According to derived from G0W0@HSE06, Rb3VS4 (space group I-43m) has a one-shot GW bandgap correction ΔE_g on top of HSE06 of 0.85 eV.

According to derived from spin-polarised G0W0@HSE06, Ag2 C1 F6 Mn1 O2 (space group C2/m) (start: HSE06) has a one-shot GW bandgap correction ΔE_g on top of HSE06 of 1.84 eV.

According to derived from G0W0@HSE06, K2Ba2OTe2 (space group I4/mmm) has a one-shot GW bandgap correction ΔE_g on top of HSE06 of 1.08 eV.

According to derived from G0W0@HSE06, Ga3 In1 O6 (space group Cm) has a one-shot GW bandgap correction ΔE_g on top of HSE06 of 1.01 eV.

According to derived from G0W0@HSE06, KTlBiF6 (space group Pc) has a one-shot GW bandgap correction ΔE_g on top of HSE06 of 2.10 eV.

According to derived from G0W0@HSE06, F4 Hg1 Zn1 (space group Cmc2₁) has a one-shot GW bandgap correction ΔE_g on top of HSE06 of 1.81 eV.

At the derived from G0W0@HSE06 level, Ag1 F2 Na1 (space group P3m1) shows a one-shot GW bandgap correction ΔE_g on top of HSE06 of 1.71 eV.

At the derived from G0W0@HSE06 level, Li₄PbO₄ (lithium orthoplumbate) (space group Cmcm) shows a one-shot GW bandgap correction ΔE_g on top of HSE06 of 1.28 eV.

According to derived from G0W0@HSE06, Cl12 Cs1 Ga3 Te8 (space group P1) (start: HSE06) has a one-shot GW bandgap correction ΔE_g on top of HSE06 of 0.73 eV.

At the derived from G0W0@HSE06 level, Cd3 F3 H4 O5 Tl1 (space group P1) shows a one-shot GW bandgap correction ΔE_g on top of HSE06 of 1.14 eV.

According to derived from G0W0@HSE06, B3 N1 O6 (space group P1) (start: HSE06) has a one-shot GW bandgap correction ΔE_g on top of HSE06 of 3.39 eV.

According to derived from G0W0@HSE06, K4 O5 Pb1 (space group P1̄) (start: HSE06) has a one-shot GW bandgap correction ΔE_g on top of HSE06 of 1.60 eV.